First-principles data

DFT (PBEsol) gives the band of the Si-N stretch of NH2 bonded to Si (mixed with the motion of the slab's own bonds; 6 modes per cell) at the reacting site before the step N-MoF5* + N2H4 → N-MoF4(NHNH2)* + HF (earlier: MoF6 binds at N-H and loses F as HF; one surface proton had also moved) on β-Si3N4(0001) with 6.0 NH2/nm² and 6.0 NH/nm² (1.5 nm² surface cell) a mean internuclear distance r of the bonds taking part in the stretch of 1.720 angstrom.

DFT (PBEsol) gives the band of the O-C stretch of CH3 bonded to O (the 3rd highest in wavenumber of 3 such; one mode per cell) at the reacting site after the step O-H* + Hf(OMe)4 → O-Hf(OMe)3* + MeOH on (101)-oriented alpha-cristobalite SiO2 with 4.9 Q3 Si-OH surface sites per nm² (1.6 nm² surface cell) (remark: the product may have lower forms) a mean internuclear distance r of the bonds taking part in the stretch of 1.422 angstrom.

rev-vdW-DF2 gives the band of the antisymmetric C-H stretch of CH3 bonded to N (mixed with the C-H stretch of CH3 bonded to N; the 3rd highest in wavenumber of 3 such; 2 modes per cell) at the reacting site after the step Hf(NMe2)4 → Hf(NMe2)3* + NMe2* on Ru(0001)-(2×2)-O (hcp hollow, 1/4 ML) (1.0 nm² surface cell) (remark: the product may have lower forms) a mean internuclear distance r of the bonds taking part in the stretch of 1.112 angstrom.

DFT (PBEsol) predicts that the band of the Si-Si stretch of SiH2 bonded to two Si (mixed with the Si-Si stretch of SiH3 bonded to Si; one mode per cell) at the reacting site before the step Si2H5* → SiH* + SiH4(g) (at two bonded surface atoms (Si-Si2H5 and Si-H)) on Si(110) with adsorbed H covering the rest of the surface (1.3 nm² surface cell) has a mean internuclear distance r of the bonds taking part in the stretch of 2.352 angstrom.

DFT (PBEsol) predicts that the band of the Hf-Cl stretch of Cl bonded to Hf (the higher in wavenumber of 2 such; one mode per cell) at the reacting site after the step S-H* + HfCl4 → S-HfCl3* + HCl on Ge(100)-(2×1), with one SH and one H on each dimer, and every SH on the same side of the row (1.3 nm² cell) (remark: the product may have lower forms) has a mean internuclear distance r of the bonds taking part in the stretch of 2.291 angstrom.

DFT (PBEsol) predicts that the band of the O-H stretch of hydrogen-bonded OH bonded to two Hf (2 modes per cell) at the reacting site before the step O-H* + Si(nPr)Cl3 → O-Si(nPr)Cl2* + HCl on hydroxylated monoclinic HfO2(-111), with 2.3 terminal OH and 2.3 bridging OH per nm² (1.3 nm² cell) has a mean internuclear distance r of the bonds taking part in the stretch of 1.030 angstrom.

DFT (PBEsol) predicts that the band of the symmetric Si-C stretch of CH3 bonded to Si (mixed with the Al-N stretch of N bonded to three Al and Si; skeletal bend at Al bonded to four N; the higher in wavenumber of 2 such; one mode per cell) at the reacting site after the step SiMe3(NMe2) → SiMe3* + NMe2* on clean AlN(10-10) slab (0.9 nm² surface cell) (remark: the product may have lower forms) has a mean internuclear distance r of the bonds taking part in the stretch of 1.871 angstrom.

DFT (PBEsol) predicts that the band of the symmetric N-C stretch of CH3 bonded to N (mixed with the bend of OH bonded to two Al; rock of CH3 bonded to N; one mode per cell) at the reacting site before the step O-H* + O-SiMe2(NMe2)* → (O)2SiMe2* + HNMe2 (earlier: SiMe2(NMe2)2 binds at O-H and loses NMe2 as HNMe2) on hydroxylated α-Al2O3(0001), with 15.3 bridging OH per nm² (1.4 nm² cell) has a mean internuclear distance r of the bonds taking part in the stretch of 1.453 angstrom.

DFT (PBEsol) predicts that the band of the Mo-F stretch of F bonded to Al and Mo (the 3rd highest in wavenumber of 3 such; one mode per cell) at the reacting site after the step MoF6 → MoF5* + F* on clean Al(111) surface (1.1 nm² surface cell) (remark: the product may have lower forms) has a mean internuclear distance r of the bonds taking part in the stretch of 2.171 angstrom.

rev-vdW-DF2 gives the band of the Si-Cl stretch of Cl bonded to Si (mixed with the symmetric Mo-Si stretch of Si bonded to Cl and three Mo; one mode per cell) at the reacting site before the step SiH2Cl* → SiH2* + Cl* (earlier: SiH2Cl2 dissociates at its bond to Cl) on bare Mo(110) (1.1 nm² cell) a mean internuclear distance r of the bonds taking part in the stretch of 2.073 angstrom.

rev-vdW-DF2 predicts that the band of the antisymmetric C-H stretch of CH3 bonded to Si (6 modes per cell) at the reacting site after the step SiMe3(NMe2) → SiMe3* + NMe2* on clean Cu(110) surface (1.1 nm² surface cell) (remark: the product may have lower forms) has a mean internuclear distance r of the bonds taking part in the stretch of 1.103 angstrom.

rev-vdW-DF2 gives the band of the La-O stretch of O bonded to La and Mo (mixed with the Mo-O stretch of O bonded to three La and Mo; the higher in wavenumber of 2 such; one mode per cell) at the reacting site after the step MoO2Cl2 → MoO2Cl* + Cl* on clean (0001) facet of hexagonal La2O3 (1.2 nm² surface cell) (remark: the product may have lower forms) a mean internuclear distance r of the bonds taking part in the stretch of 2.434 angstrom.